First-principles data

formula, space group, system, method, remark, defect formation energy [eV]
rhombohedral PtPd3Bi8, #148, "neutral bismuth self-interstitial, 24-atom supercell, referenced to the pure elements", r2SCAN, "doubtful: the cells may differ in a second way, such as a distortion that only some of them made, so their differences needn't come from the stated change", 2.74
Pt4S3Se5, -, "neutral selenium vacancy (site 3 of 5) in a sheet, 36-atom supercell, referenced to the pure elements", r²SCAN+SOC, doubtful: it includes the strain energy of another functional's geometry, 2.10
tetragonal Zr2AuZn, #139, "neutral zinc vacancy, 32-atom supercell, referenced to the pure elements", r2SCAN, -, 1.87
rhombohedral Zr2B, #160, "neutral zirconium vacancy (site 1 of 4), 24-atom cell, Zr-rich growth conditions", HSE06, doubtful: it includes the strain energy of another functional's geometry, 4.47
monoclinic Ba3YSb3, #15, "neutral antimony vacancy (next to 2 Y), 28-atom supercell, referenced to the pure elements", r²SCAN+SOC, doubtful: it includes the strain energy of another functional's geometry, 3.90
monoclinic SnGeSi2Se8, #5, "neutral tin vacancy, 48-atom supercell, referenced to the pure elements", r2SCAN, -, 3.99
monoclinic Ti2ZnO, #11, "neutral nitrogen in an interstitial position, 32-atom supercell, referenced to the pure elements", r²SCAN+D3(BJ)-ATM, -, -1.97
monoclinic Sn3GeSi6, #8, "neutral tin vacancy (site 1 of 3), 30-atom supercell, referenced to the pure elements", r2SCAN, -, 3.12
monoclinic Pd6AuSb2, #12, "neutral antimony vacancy, 36-atom supercell, referenced to the pure elements", PBEsol, -, 2.40
HfSn3S4Se4, P3m1, "neutral S vacancy (site 1 of 4), 36-atom cell, from the pure elements", r²SCAN+D3(BJ), -, 4.59
LuAlO3, Imma, "neutral Li interstitial, 40-atom cell, from the pure elements", r2SCAN, -, 4.39
orthorhombic Cd4Hg3Te7, #44, "neutral cadmium self-interstitial, 28-atom supercell, referenced to the pure elements", PBEsol, -, 0.66
trigonal TiMo3Se4Te4, #156, "neutral tellurium antisite on the selenium site (site 4 of 4), 36-atom supercell, referenced to the pure elements", LDA, doubtful: it includes the strain energy of another functional's geometry, 0.55
cubic Ba2As, #225, "neutral barium vacancy, 24-atom cell, As-rich growth conditions", SOGGA, doubtful: it includes the strain energy of another functional's geometry, -0.30
monoclinic Y4Se5Te, #12, "neutral fluorine in an interstitial position, 30-atom supercell, referenced to the pure elements", SCAN+rVV10, doubtful: it includes the strain energy of another functional's geometry, -2.62
Ti4NbC3N2, R-3m, "neutral C-on-N antisite, 40-atom cell, from the pure elements", r2SCAN, -, 1.78